[HSE06 with spin–orbit coupling] CdZnTeSe (#24), holes: Seebeck coefficient at 900 K (doping 1e+18 per cm³) = 631 μV/K, Seebeck coefficient at 900 K (doping 1e+19 per cm³) = 434 μV/K, Seebeck coefficient at 900 K (doping 1e+20 per cm³) = 248 μV/K, Seebeck coefficient at 900 K (doping 1e+21 per cm³) = 105 μV/K